Compound & Space group & Functional & Energy with respect to the hexagonal close-packed structure [meV per atom] \\
\hline
Kr & Fm-3m & vdW-DF3-opt1 & 0.05 \\